Calculated properties

We ran DFT-HSE06 on a defect pair of a C substitutional on O and a Ge substitutional on Al in corundum (Al₂O₃) (charge 0, spin 1/2, about C1 symmetry, nucleus: Al with 5 O at 1.86 to 2.05 Å and 1 C at 2.03 Å, 2.03 Å from the atom with the most spin) (remark: the isotropic part lacks core polarization) and found that its principal ²⁷Al hyperfine coupling of smallest magnitude is 62.0 MHz, its aluminum-27 A-tensor principal value ranked second by magnitude is 62.1 MHz and its largest-magnitude principal component of A(²⁷Al) is 86.1 MHz.